Simulation summary

Formula & Case & Method & Remark & Reaction energy of the ligand's uptake [eV] \\
\hline
amorphous Al2O3 film surface carrying 7.2 fluorine atoms per nm² & reaction Al* + F* + Hacac(g) → Al(acac)* + HF(g) at a top Al atom (originally bonded to 2 O and 2 F), 1.11 nm² cell & r2SCAN+rVV10 & not checked against measurements; one patch of a glass that a learned potential made; the surface is metastable, as it has a lower form & -0.71 \\